bare Mo(110) surface, band of the antisymmetric deformation of CH3 bonded to Mo and Si (mixed with the umbrella of CH3 bonded to Mo and Si; the lower in wavenumber of 2 such; 2 modes per cell) at the reacting site before the step F* + SiMe3* → SiMe3F (earlier: SiMe3F dissociates at its bond to F), 1.1 nm² cell / r²SCAN+rVV10 (remark: such values missed their lab check in r2SCAN+rVV10) / intensity-weighted mean harmonic frequency: 1308 cm⁻¹ / harmonic frequency of the deuterated isotopologue (D replacing H): 946 cm⁻¹
AlN(10-10) passivated with one OH group on every outermost Al and one H atom on every outermost N, band of the rock of CH3 bonded to N (the 2nd highest in wavenumber of 3 such; 3 modes per cell) at the reacting site after the step O-H* + Hf(NMe2)4 → O-Hf(NMe2)3* + HNMe2, 0.9 nm² cell / PBEsol (remark: not checked against measurements; the product may have lower forms) / IR intensity per cell from the dynamic dipole normal to the surface: 3.1 km/mol
Si2N2O (Cmc21), Ni on Si's site, charge -1, spin 3/2, about C1 symmetry, nucleus: Si with 1 O at 1.63 Å and 3 N at 1.69 to 1.73 Å, 3.05 Å from the atom with the most spin / HSE06 (remark: the isotropic part lacks core polarization) / ²⁹Si Fermi contact term: -0.65 MHz / anisotropic ²⁹Si hyperfine constant b (A∥ = a + 2b): -0.40 MHz
clean (001)-oriented monoclinic HfO2 surface, surface Hf atom (bonded to 4 O, and to O of the adsorbate; 0.8 Å below the adsorbate-free surface's top heavy atom) beside intact adsorbed CO, coverage 0.95 per nm² / PBEsol ΔSCF on r²SCAN+rVV10 geometries (remark: its lab check passed, but had no case like this; the surface is metastable, as it has a lower form; its calibration, in a metal, may not carry over; a bond of the surface opens; less sure for a transition metal in a compound) / Hf 4f7/2 binding energy (referenced to the vacuum level of the adsorbate-free surface, calibrated to one measured line): 21.87 eV
PDMAT on bare Al(111), coverage 0.91 per nm², intact / r²SCAN+rVV10 / work function change upon adsorption: -0.67 eV
TiC (Fm-3m), interstitial Cl, another low site, Cl takes a site of C and pushes that atom out, Cl next to 6 Ti and 5 C, host C displaced off the lattice sites, 0.05 Å from the nearest ideal C site / PBEsol on rescaled r²SCAN geometries (remark: not checked against measurements; the lowest interstitial has a host atom off its site, which may take a high barrier to reach) / energy relative to the most stable r2SCAN site (Cl with 6 Ti and 4 C neighbors, host C displaced off the lattice sites) excluding zero-point energy: 0.22 eV
SiHCl3* → SiHCl2* + Cl* step on Ni/Si-terminated NiSi(111) carrying 0.6 preadsorbed 1,4-diisopropyl-1,4-diazabutadiene (iPr-dad) ligands per nm², 1.54 nm² cell, iPr-dad: 1,4-diisopropyl-1,4-diazabutadiene / optB88-vdW//rev-vdW-DF2 (remark: not checked against measurements) / reaction energy at infinite separation of the adsorbed species: -1.49 eV
pristine α-quartz SiO2(0001) reconstructed to close the surface with siloxane bridges, reaction NH3 → NH2* + H* (dissociative adsorption), 1.44 nm² cell / RPBE//r²SCAN+rVV10 (remark: not checked against measurements) / reactant adsorption energy (negative if bound): 0.25 eV / reaction energy from separated reactants to product at the most stable site found: -0.03 eV
heavily antimony-doped ZnSe (F-43m, 1.4×10²¹ dopant atoms/cm³ on 6.25% of the selenium sites), periodic array of neutral dopants, at the undoped r2SCAN lattice, no spin-orbit coupling / TASK on r²SCAN geometries (remark: not checked against measurements; its carriers are neither clearly free nor bound; the valence band edge is ill-defined) / calculated mean energy of the majority-spin Sb p level in the gap above the valence band edge: 0.17 eV / calculated E_min − E_VBM of the majority-spin Sb p in-gap band: -0.07 eV / calculated top of the majority-spin Sb p level in the gap above the valence band edge: 0.48 eV / occupancy of the majority-spin Sb p level in the band gap: 93 % / Sb site projection of the spin-majority Sb p-derived gap state: 39 %
fluorinated α-Al2O3(0001), with 10.2 F per nm², ligand transfer F* + Sn(acac)2 → acac* + SnF(acac), which hands acac to a top Al atom (originally bonded to 2 O and 2 F), 1.37 nm² cell / r²SCAN+rVV10 (remark: this method missed its lab check on barriers; a lower path may exist; the saddle covers only part of the step; the saddle may be that of another motion; the starting site has a lower form) / activation energy from the adsorbed state: 0.16 eV / TS energy relative to separated reactants: -0.39 eV / energy barrier of the back reaction from the adsorbed products: 2.07 eV
Rh (Fm-3m), solute W on the (111) surface, unreconstructed, with the B step (close-packed, with a triangular microfacet), on the vicinal (332) surface with terraces 12.3 Å wide, one W per 8.0 Å of step, with W as an adatom on the terrace, in an fcc hollow / PBEsol (remark: not checked against measurements; on a coarse k-mesh) / energy relative to the most stable adatom site on the terrace: 0.16 eV
rhombohedral perovskite AlLaO3, nitrogen-on-oxygen substitution neighboring an oxygen vacancy defect, in its lowest form at each charge / DD-r²SCAN (remark: not checked against measurements) / ε(0/-) − E_v: 4.67 eV
pristine Ir(111), C atom (in C10H9Co2O4; bonded to 3 H and C; one of 3 alike) of reacted dicobalt hexacarbonyl tert-butylacetylene (split into C10H9Co2O4 (on Ir), 2 × CO (on Ir) and H (on Ir)), coverage 0.63 per nm² / r²SCAN ΔSCF on r²SCAN+rVV10 geometries (remark: its lab check passed, but had no case like this; other products may be lower; a charge-transfer final state, so the main line may lie higher) / C 1s binding energy (referenced to the Fermi level, calibrated to one measured line): 283.56 eV
cubic BAs (F-43m), interstitial Mn, with the pure elements as reservoirs / r²SCAN with HSE06 band edges (remark: a lower state may be missing; not checked against measurements) / ΔH_f (E_F = E_VBM + E_g/2): 3.57 eV / lowest-formation-energy charge state at midgap: 0.00 e
one Nb atom on free-standing monolayer 1T-PtS2 with two S vacancies, one in each face and as close as they can be, at the transition state for passing through / r²SCAN+rVV10 / atom-to-midplane distance of the sheet: 0.46 Å / electrons lost by Nb according to Bader charge analysis: 1.67 e / m_Hirshfeld(Nb): 0.27 μ_B / net spin magnetization: 1 μ_B / shortest Nb-Pt distance: 2.37 Å / shortest Nb-S distance: 2.38 Å
cubic Cu (Fm-3m, cubic), foreign Au atom on the (111) crystal face, unreconstructed, with the A step (close-packed, with a square microfacet), on the vicinal (557) surface with terraces 12.4 Å wide, one Au per 7.6 Å of step, with Au in place of a top-layer Cu atom at the step's foot / PBEsol / height relative to the unrelaxed step edge: -1.84 Å / lateral offset from the unrelaxed step edge toward the lower terrace: 1.55 Å / minimum Au-Cu distance: 2.53 Å
rutile GeO2, copper-on-germanium substitution, charge 0, spin 3/2, about Cs symmetry, nucleus: O with 2 Ge at 1.85 Å and 1 Cu at 1.95 Å, 1.95 Å from the atom with the most spin, mean of 2 alike / HSE06 / ¹⁷O Fermi contact term: -28.3 MHz / A_dip(¹⁷O) (A∥ = A_iso + 2A_dip): -7.15 MHz / e²qQ/h for ¹⁷O: 8.33 MHz / electric field gradient asymmetry parameter: 0.00 / Voronoi spin population of the atom: 0.133 electrons / s-projected spin magnetization within the atom's PAW sphere: 0.011 electrons
orthorhombic TiSi (Pnma, orthorhombic), nitrogen at an interstitial site neighboring a titanium vacancy defect / PBEsol + defect scattering theory (remark: not checked against measurements; only the initial slope, as a whole at.% may add far less) / Tr(Δρ_0)/(3c) (c → 0): 110 μΩ cm per at.%
cubic Y2O3, yttrium vacancy defect, on the Y site with 6 O neighbours at a mean 2.28 Å, net spin 2 μB at charge +1 and 1 μB at charge 0 / DD-r²SCAN (remark: such values missed their lab check) / structural relaxation energy of the q = +1 state from the atomic positions of the q = 0 state: 1.23 eV / Huang–Rhys factor on the q = +1 potential energy surface, starting from the q = 0 structure: 32 / ħΩ (charge +1, +1/0 configuration coordinate): 34 meV / structural relaxation energy of the q = 0 state from the atomic positions of the q = +1 state: 1.40 eV / Huang–Rhys factor on the q = 0 potential energy surface, starting from the q = +1 structure: 34 / ħΩ (charge 0, +1/0 configuration coordinate): 37 meV
bare GaAs(110), N atom (bonded to 2 C and Ta; one of 4 alike) of intact adsorbed Ta(NMe2)5, coverage 0.74 per nm² / r²SCAN ΔSCF on r²SCAN+rVV10 geometries (remark: its lab check passed, but had no case like this) / N 1s binding energy (referenced to the vacuum level of the adsorbate-free surface, calibrated to one measured line): 402.86 eV
galena (PbS) (Fm-3m, cubic), zirconium-on-lead substitution, with the pure elements as reservoirs / HSE06 (remark: a hybrid suits this metal reservoir poorly; not checked against measurements) / ΔH_f (E_F = E_VBM + E_g/2): -3.27 eV / lowest-formation-energy charge state at midgap: 2 e / formation energy in the +2 charge state with the Fermi level at the valence band maximum: -4.08 eV
bare Ge(100), with buckled dimers (p(2×2)), reaction AlMe2* → AlMe* + Me* (further dissociation; following AlMe3 → AlMe2* + Me*; the grafted Al is bonded to two Ge of the surface), 1.28 nm² cell / r²SCAN+rVV10 (remark: not checked against measurements) / reaction barrier: 0.78 eV / energy barrier of the reverse step: 1.03 eV
an O dangling bond (backed by two Al) near the interface of amorphous Al2O3 on monolayer MoS2, 2.1 Å into the amorphous Al2O3 from interface 2, total charge 0, reaction: O-H → bare O + H on a nearby anion / HISS + transition-state theory with a kT/h prefactor (remark: one path at one site in one model; not checked against measurements) / decadic logarithm of the forward rate constant in 1/s, corrected for zero-point energy, at 125 °C: -4.6 / decadic logarithm of the forward rate constant in 1/s, corrected for zero-point energy, at 400 °C: 2.8 / zero-point-corrected log10 of the reverse reaction rate in s⁻¹ at 125 °C: 8.5 / zero-point-corrected log10 of the reverse reaction rate in s⁻¹ at 400 °C: 10.5
bare Pt(111), ordered monolayer of the phosphonic acid C8H19O3P (R-PO(OH)2 → RPO3H* + ½ H2, R = octyl), 4.28 molecules per nm², 2 per cell / rev-vdW-DF2 (remark: this kind of calculation missed its lab check; such tilts were far too large; includes a rearrangement of the surface) / average inclination of the tails to the substrate normal: 43.5 °
surface reaction Ru(CH3CH(CH2)CH3)F4(ads) → RuF4(ads) + CH3CH(CH2)CH3(ads) on RuAl(110) with mixed Al/Ru termination / harmonic transition-state theory on r²SCAN+rVV10//rev-vdW-DF2 (remark: the same calculation in rev-vdW-DF2 missed its lab check on barriers; the slab's lower magnetic state isn't used) / log10(k_f/s⁻¹) at 200 °C: -4.1 / log10(k_f/s⁻¹) at 300 °C: -1.3 / log10(k_f/s⁻¹) at 400 °C: 0.7
the reaction SiH3CH3* → SiH2CH3* + H* on Co/Si-terminated CoSi(100) precovered with 1.9 (Cp) per nm², 1.56 nm² cell / harmonic transition-state theory on rev-vdW-DF2 (remark: this method missed its lab check on clean surfaces' barriers) / log10 of the reverse rate constant in s⁻¹ at 300 °C, per site at unit coverages: 8.9 / log10(reaction probability per collision from the gas) at 300 °C, site blocking by the layer ignored: 0.0
cubic ZnS, bromine-on-sulfur substitution / r²SCAN / net atomic charge of Br from Bader analysis, defect charge state +1: -0.56 e
gaseous LaPhCl2⁺, doublet, rearranged, cation of: dichloro(phenyl)lanthanum / ωB97X-D3(BJ) / ZPE correction: 2.510 eV
HfO2 + 6.25 at.% Y + 6.25 at.% P (cation basis), orthorhombic Pbca, antipolar, stress-free, one quasi-random Hf28Y2P2O64 cell / HSE06 on r²SCAN+rVV10 geometries (remark: not checked against measurements) / offset of the highest occupied level from that of the polar Pca2_1 phase, aligned at the anions: 0.25 eV / ΔE_C relative to the polar Pca21 phase (aligned at the anions): -0.11 eV
a-GaZnO (Ga:Zn = 1:5), Ga atom (bonded to 4 O; 3.22 Å from the defect) at an O vacancy (charge 0; the missing O was bonded to 4 Zn; nearest metals Zn at 1.6 Å, Zn at 1.7 Å, Zn at 1.9 Å, Zn at 2.4 Å and Zn at 3.1 Å) / r²SCAN (remark: not checked against measurements; a learned potential made the glass; with the core hole its sign may differ) / Ga 1s binding energy shift in the initial-state approximation, relative to the Ga mean in the pristine film: -0.66 eV / Ga 1s BE shift (initial state only, same atom, defective minus pristine): -0.32 eV
one Al atom on a free-standing octahedral (1T) ZrS2 monolayer missing one S atom from the upper face and a nearest S atom from the lower face / HSE06+rVV10 on r²SCAN+rVV10 geometries (remark: the same calculation in r2SCAN+rVV10 missed its lab check; the empty opening is metastable) / energy at the most stable site relative to an adatom on the pristine sheet: -0.33 eV / transition-state energy of through-layer migration, adatom on the pristine layer as reference: 0.22 eV
interstitial H near the interface of Hf0.5Zr0.5O2/SiO2 on Si(001), 0.3 Å into the amorphous SiO2 from interface 4, the lower (001) face of Si against SiO2, bonded to 1 O at charge +1, bonded to 1 Si at charge -1, Fermi level at the VBM of Si, against H2 molecules / HISS (remark: one site in one model; its depth differs with its charge; not checked against measurements) / formation energy (q = +1): 0.16 eV